Compound  Symmetry  Case  Functional  Result
Fe-Pt-Ni compound Fe5Pt2Ni  Pbam  neutral iron vacancy (site 3 of 3), 32-atom supercell  HSE06  density of electronic states g(E) within roughly 0.4 eV on either side of the Fermi level 0.328 states/eV per atom; spin polarization P close to the Fermi level -48.02 %; total spin moment ms of the cell 65.88 Bohr magnetons; maximum local spin moment 3.436 Bohr magnetons
IrSn  P-3m1  V substituting for Sn, 1 in 18  MS-B86bl  density of electronic states g(E) within roughly 0.4 eV on either side of the Fermi level 0.419 states/eV per atom
Y-Hf-Ni-Al compound YHfNi2Al4  Amm2  neutral aluminum-on-nickel antisite (next to 6 Al and 3 Hf), 32-atom supercell  r²SCAN  density of electronic states g(E) within roughly 0.4 eV on either side of the Fermi level 0.346 states/eV per atom
V6PtNi  Pm-3  neutral Pt vacancy, 32-atom cell  HSE06  density of electronic states g(E) within roughly 0.4 eV on either side of the Fermi level 0.798 states/eV per atom
TaW2SnS8 (tantalum tungsten tin sulfide)  -  nanosheet  r2SCAN+SOC  density of electronic states g(E) within roughly 0.4 eV on either side of the Fermi level 0.268 states/eV per atom
Pt2AuCu9  P4/mmm  -  r²SCAN  density of electronic states g(E) within roughly 0.4 eV on either side of the Fermi level 0.311 states/eV per atom
La-Ir-Pd-Al compound LaIr2PdAl4  R-3m  -  SOGGA  density of electronic states g(E) within roughly 0.4 eV on either side of the Fermi level 0.413 states/eV per atom
Mn-Fe-Co-Ni compound MnFeCo2Ni4  P4mm  -  r2SCAN+rVV10  density of electronic states g(E) within roughly 0.4 eV on either side of the Fermi level 0.715 states/eV per atom; spin polarization P close to the Fermi level -54.47 %; maximum local spin moment 3.560 Bohr magnetons
Ti3SiC  Cmcm  Mo substituting for Ti (14-fold site), 1 in 18  HSE06  density of electronic states g(E) within roughly 0.4 eV on either side of the Fermi level 0.408 states/eV per atom
MgGa5O8 (magnesium gallium oxide)  F-43m  -  HSE06  density of electronic states g(E) within roughly 0.4 eV on either side of the Fermi level 0.074 states/eV per atom
Ti-Rh-Co-Zn compound TiRhCoZn  F-43m  neutral titanium vacancy, 32-atom supercell  r²SCAN  density of electronic states g(E) within roughly 0.4 eV on either side of the Fermi level 0.469 states/eV per atom
Ta2WAlC2 (tantalum tungsten aluminum carbide)  P3m1  -  TASK  density of electronic states g(E) within roughly 0.4 eV on either side of the Fermi level 0.378 states/eV per atom
Nb  -  substitutional arsenic, with 6.25% arsenic  PBEsol  density of electronic states g(E) within roughly 0.4 eV on either side of the Fermi level 1.129 states/eV per atom
YB2C2  P4/mbm  neutral boron self-interstitial, 40-atom supercell  r²SCAN  density of electronic states g(E) within roughly 0.4 eV on either side of the Fermi level 0.141 states/eV per atom
La4GeP2  Cmcm  -  HSE06  density of electronic states g(E) within roughly 0.4 eV on either side of the Fermi level 0.549 states/eV per atom
Zr2TiMo3N6  P312  -  HISS  density of electronic states g(E) within roughly 0.4 eV on either side of the Fermi level 0.245 states/eV per atom